BaTe3 in P-421m, temperature: 300; derived from AMSET without the carriers' screening of phonons (r2SCAN's bands fitted to HSE06's, with spin-orbit coupling), and from the phonons' Boltzmann equation (r2SCAN+rVV10); p-type zT_max at 600 K with κ_lat extrapolated from 300 K: 1.16
Rb4Hf4Ge3O16 in R3m; r2SCANh; mean atomic volume: 20.4 Å³/atom